DFT results

r²SCAN+rVV10 with HSE06 band edges gives the 2D heterostructure MgI2/MoSi2N4 a conduction band offset ΔE_c (positive if lower in the bottom layer) of 1.08 eV.

HSE06 with r²SCAN's spin-orbit shift predicts that the 2D heterostructure Mo0.75W0.25Te2/MoS2 has a calculated bandgap of the bottom layer of 2.07 eV and a calculated bandgap of the top layer of 1.33 eV.

HSE06 with spin–orbit coupling predicts that the interface of MgZnO (Mg fraction 0.25) with ZnO on a (0001) Cd0.25Zn0.75O substrate (remark: this method failed a lab check: barrier for holes) has a valence band offset ΔE_v (positive if lower in the second layer) of -0.192 eV.

r2SCAN gives Sn on AlGaSb2(001) an interface energy of 0.178 J/m².

r²SCAN+rVV10 predicts that Ir2P (100)/CaSnF6 (11-20) has a minimum distance across the interface d_min of 2.13 Å and an interface dipole of 0.498 eV.

r²SCAN with HSE06 band edges predicts that Ti5Si3 in contact with InGaP2 (001) (remark: this method failed a lab check: a barrier's change between two contacts on one III–V crystal; this method failed a lab check: a barrier's change between two nitrides or other such compounds on Si or Ge) has an E_c − E_F at the interface of 0.840 eV and an E_F − E_v at the interface of 0.894 eV.

r2SCAN predicts that an AlSi/a-HfSiO4 gate stack (remark: a learned potential made the glass; this method failed a lab check: effective work function on HfO₂) has a gate electrode EWF of 3.91 eV.

r²SCAN+rVV10 gives cubic ZrO2 (111)/YI3 (0001) a work of separation (WoS) of 0.318 J/m², a minimum distance across the interface d_min of 3.15 Å and an interface dipole of 0.430 eV.

r²SCAN+rVV10 gives Ba3V2O8 (01-12)/BeTe (110) a work of separation (WoS) of 1.08 J/m², a minimum distance across the interface d_min of 1.59 Å and an interface dipole of -2.67 eV.

r²SCAN+rVV10 predicts that Co2FeAl (100)/CuSe2 (101) has a work of separation (WoS) of 3.10 J/m², a minimum distance across the interface d_min of 2.26 Å and a V_CPD of -1.06 eV.

r²SCAN+rVV10 with HSE06 band edges predicts that a TaB (010) contact to BaSnF6 (10-10) (remark: this method failed a lab check: a barrier's change between two metals on one substrate) has an E_c − E_F at the interface of 0.310 eV and an E_F − E_v at the interface of 7.44 eV.

r²SCAN+rVV10 gives PtSn (10-11)/TeO3 (11-20) (remark: this method failed a lab check: work of separation) a work of separation (WoS) of 2.22 J/m².

r²SCAN+rVV10 with HSE06 band edges gives HgCdTe2 (001) [zincblende (100)] deposited on BAs (100) a valence band offset ΔE_v (positive if lower in the substrate) of -0.420 eV and a conduction band offset ΔE_c (positive if lower in the substrate) of -1.74 eV.

HSE06 with spin–orbit coupling predicts that the interface of InAs with AlGaSb (Al fraction 0.75) on a (001) InAs substrate has a conduction band offset ΔE_c (positive if lower in the first layer) of 1.35 eV, a valence band offset ΔE_v (positive if lower in the second layer) of -0.337 eV, a calculated bandgap of the first layer of 0.300 eV and a calculated bandgap of the second layer of 1.31 eV.

HSE06 with spin–orbit coupling gives the interface of AlGaAs (Al fraction 0.625) with AlGaAs (Al fraction 0.1875) on a (001) GaAs substrate a conduction band offset ΔE_c (positive if lower in the first layer) of -0.166 eV, a valence band offset ΔE_v (positive if lower in the second layer) of -0.255 eV, a calculated bandgap of the first layer of 1.95 eV and a calculated bandgap of the second layer of 1.53 eV.

r²SCAN+rVV10 gives MoSi2 (101)/YPO4 (100) a minimum distance across the interface d_min of 1.79 Å and an interface dipole of 1.20 eV.

r2SCAN gives IrMg on amorphous Al2O3 (remark: a learned potential made the glass) a Φ_m,vac (separated metal slab) of 3.27 eV and a work of separation W_sep without relaxation of 2.12 J/m².

r2SCAN gives F-doped Ag at 450 K an intergranular segregation free energy of -0.745 eV, an E_seg at the most stable site of -0.945 eV and a volume misfit of the solute atom of -2.34 Å^3.

r²SCAN+rVV10 with HSE06 band edges predicts that LiI (100) deposited on ZnIn2Te4 (100) has a valence band offset ΔE_v (positive if lower in the substrate) of -0.337 eV and a conduction band offset ΔE_c (positive if lower in the substrate) of 3.18 eV.

r²SCAN+rVV10 with HSE06 band edges gives Fm-3m Ca(110) on Pnma YScO3(001), fit 2 (remark: this method failed a lab check: a barrier's change between two metals on one substrate) an E_c − E_F at the interface of 2.01 eV and an E_F − E_v at the interface of 4.29 eV.

r²SCAN+rVV10 gives V2B3 (010)/YB6 (110) a work of separation (WoS) of 4.65 J/m², a minimum distance across the interface d_min of 1.67 Å and a V_CPD of -1.34 eV.

a dielectric-dependent hybrid with spin–orbit coupling gives β-Al1.25Ga0.75O3/β-Ga2O3 on β-AlGaO3(−201) (remark: this method failed a lab check: barrier for holes) a valence band offset ΔE_v (positive if lower in the second layer) of -0.322 eV.

r²SCAN+rVV10 gives Pnma PtSi(011) on I4/m Nb5Te4(110) a work of separation (WoS) of 0.975 J/m², a minimum distance across the interface d_min of 2.54 Å and a V_CPD of 0.999 eV.

r²SCAN+rVV10 gives CuCl (110)/cubic ZnS (110) a work of separation (WoS) of 0.873 J/m², a minimum distance across the interface d_min of 2.18 Å and an interface dipole of -0.0155 eV.

HSE06 with spin–orbit coupling gives the interface of GaP with In0.1875Al0.1875Ga0.625P on a (001) GaP substrate a conduction band offset ΔE_c (positive if lower in the first layer) of -0.165 eV, a valence band offset ΔE_v (positive if lower in the second layer) of 0.0151 eV, a calculated bandgap of the first layer of 2.22 eV and a calculated bandgap of the second layer of 2.07 eV.

r²SCAN+rVV10 predicts that P4/mmm SrNb4O6(001) on P4/mmm MnPt(001) has a work of separation (WoS) of 1.87 J/m², a minimum distance across the interface d_min of 2.14 Å and a V_CPD of -1.71 eV.

r²SCAN+rVV10 gives IrF3 (10-14)/GaAs (110) a work of separation (WoS) of 2.36 J/m², a minimum distance across the interface d_min of 1.95 Å and an interface dipole of 2.72 eV.

r²SCAN+rVV10 predicts that Ag (110)/La2O2Te (103) (remark: this method failed a lab check: work of separation) has a work of separation (WoS) of 1.00 J/m².

HSE06 with r²SCAN's spin-orbit shift predicts that the 2D heterostructure PtS2/GeH has a calculated bandgap of the bottom layer of 1.95 eV and a calculated bandgap of the top layer of 2.62 eV.

r²SCAN+rVV10 with HSE06 band edges predicts that a HoAs (100) contact to ZnGeAs2 (100) (remark: this method failed a lab check: a barrier's change between two metals on one substrate; 4f levels left out) has an E_c − E_F at the interface of 1.05 eV and an E_F − E_v at the interface of -0.0295 eV.

r²SCAN+rVV10 with HSE06 band edges predicts that a TiN (100) contact to Ba2CaWO6 (110) (remark: this method failed a lab check: a barrier's change between two metals on one substrate) has an E_c − E_F at the interface of 0.962 eV and an E_F − E_v at the interface of 3.28 eV.

r²SCAN+rVV10 gives Mo (110) on an ilmenite-structured MgTiO3 (10−14) substrate (remark: this method failed a lab check: a work of adhesion's change between two substrates) an interfacial cleavage energy of 1.62 J/m², an effective work of adhesion min(W_sep, 2γ_metal) of 1.62 J/m² and a wetting angle of 121 °.